We ran PBEsol on the (010) surface of AgBi2S3Br (P21/m) (4.0 Å film) and found that its average nearest-neighbor distance ⟨d$_{NN}$⟩ is 2.493 Å, its separation of the film's two opposite outermost atomic planes is 3.206 Å and its minimum interatomic distance is 2.382 Å.
When a (10$\bar{1}$0)-oriented surface of trigonal Pb$_{3}$SeTe$_{2}$ (P$\bar{3}$m1) (15.5-Å-thick slab) is calculated with PBEsol, the average nearest-neighbor distance ⟨d$_{NN}$⟩ is 3.013 Å, the separation of the film's two opposite outermost atomic planes is 14.34 Å and the minimum interatomic distance is 2.847 Å.
When a (010)-oriented surface of orthorhombic Ta$_{2}$VC$_{3}$ (Immm) (4.4-Å-thick slab) is calculated with PBEsol, the average nearest-neighbor distance ⟨d$_{NN}$⟩ is 2.091 Å, the separation of the film's two opposite outermost atomic planes is 2.381 Å and the minimum interatomic distance is 2.063 Å.
When a (010)-oriented surface of monoclinic Al$_{2}$PAs (Cm) (6.0-Å-thick slab) is calculated with PBE, the average nearest-neighbor distance ⟨d$_{NN}$⟩ is 2.382 Å, the separation of the film's two opposite outermost atomic planes is 4.525 Å and the minimum interatomic distance is 2.333 Å.